Calculated properties

* orthorhombic Sn₂AlGaRh₄ (Pmmm): HSE12s bulk modulus 193 GPa
* In6AsPS4 (C2/m): PET-MAD-S 1.6 (machine-learned potential) bulk modulus 61 GPa
* tetragonal CuMgSr (P4/nmm): HSE06 bulk modulus 28 GPa
* orthorhombic Sn₂Ge₃C (Imm2): r²SCAN bulk modulus 71 GPa
* hexagonal InAgZr (P6₃/mmc): HSE06 bulk modulus 102 GPa
* orthorhombic Ga₄ZrLu₃La₂ (C222): PBEsol bulk modulus 67 GPa
* CuPt3 (Pmmm): r²SCAN bulk modulus 242 GPa
* Cu5InSb (P4/mmm): PET-OMat-S (machine-learned potential) bulk modulus 95 GPa
* trigonal LaSr (P3̄m1): PBEsol bulk modulus 20 GPa
* tetragonal Ga₃AgAs₂Te₂ (P4̄m2): PET-OMat-S (machine-learned potential) bulk modulus 48 GPa
* cubic W₄MoZr (F4̄3m): PBEsol bulk modulus 250 GPa
* Al2S2Se (I41md): PBEsol bulk modulus 29 GPa
* orthorhombic In₂SiGeO₇ (Imma): MACE-MPA-0 (machine-learned potential) bulk modulus 202 GPa
* tetragonal ordered CdS₀.₂₅Te₀.₇₅ (I4̄2m): HSE06 bulk modulus 44 GPa
* orthorhombic CuNb₂Si₂ (Immm): HSE06 bulk modulus 198 GPa
* Zr2PdSi2 (Immm): PET-OMat-S (machine-learned potential) bulk modulus 141 GPa
* rhombohedral Au₃RbSi (R3m): N12 bulk modulus 65 GPa
* cubic SnCuPtMg (F4̄3m): PET-OMAD-S (machine-learned potential) bulk modulus 117 GPa
* trigonal W₃SSe₅ (P3m1): r2SCAN+rVV10 bulk modulus 44 GPa
* orthorhombic Y₂ScN₃ (Immm): PBEsol bulk modulus 181 GPa
* tetragonal CuSr₂LiO₄ (P4/mmm): SevenNet-0 (machine-learned potential) bulk modulus 87 GPa
* MgNaAgSnS4 (I-4): PET-OMat-S (machine-learned potential) bulk modulus 41 GPa
* Zr2VGaN (Cmc21): PBEsol bulk modulus 160 GPa
* tetragonal Mg₂PdY₃ (P4/mmm): PBEsol bulk modulus 55 GPa
* tetragonal Co₂LaSiAs (I4mm): PBEsol bulk modulus 127 GPa
* monoclinic W₃Ta (P2/m): EAM (force field) bulk modulus 278 GPa
* tetragonal Ni₂IrY₃ (P4/mmm): MACE-MPA-0 (machine-learned potential) bulk modulus 92 GPa
* orthorhombic Y₄As₃S (Cmmm): PET-OMAD-S (machine-learned potential) bulk modulus 81 GPa
* tetragonal CuW₄ (I4/mmm): EAM (force field) (remark: doubtful: it relaxed to a cell whose proportions differ from the given one's by over 8%) bulk modulus 262 GPa
* tetragonal Ni₂CaBaSi₂ (P4mm): HSE06 bulk modulus 29 GPa
* tetragonal InWHf₂ (P4/mmm): HSE06 bulk modulus 138 GPa
* triclinic Cr₂MnS₄ (P1̄): r²SCAN (remark: doubtful) bulk modulus 73 GPa